Simulation summary

Ag-Ga-Al compound AgGa₂Al₅ (space group Fmmm, #69) by HSE03 -> volume 16.8 Å³ per atom
Rb2TeBr4I2 (space group C2/m) by MACE-MPA-0 (machine-learned potential) -> volume 41.8 Å³ per atom
Na₂CdSiS₃Te (space group Cm, #8) by r²SCAN -> volume 25.3 Å³ per atom
CuAgGa₂S₂Se₂ (space group P1, #1) by GGA-PBEsol -> volume 21.1 Å³ per atom
Mg2LaZn2 (space group Fmmm) by HSE -> volume 23.5 Å³ per atom
CaCdZn₂Se₄ (calcium cadmium zinc selenide) (space group Pmm2, #25) by r²SCAN -> volume 27.0 Å³ per atom
Ti₂V₃C₄ (titanium vanadium carbide) (space group C2/m, #12), P = 12 GPa by r²SCAN -> volume 9.8 Å³ per atom
Ni-In compound Ni₅In (space group Cmmm, #65) by r²SCAN -> volume 11.9 Å³ per atom